Simulation summary

r2SCAN ΔSCF on r2SCAN+rVV10 geometries predicts that a Sn atom (bonded to 4 Cl, and to O of the surface) of intact adsorbed SnCl4 on α-cristobalite SiO2(101) with 2.4 OSiMe3 and 2.4 OH per nm² (coverage 0.61 per nm²) (remark: its lab check passed, but had no case like this; one of several forms of this termination; its calibration, in a metal, may not carry over; less sure, as electrons probably drifted into a level that the hole pulls down) has an E_B(Sn 3d5/2) (adsorbate-free surface E_vac = 0, calibrated to one experimental line) of 493.25 eV.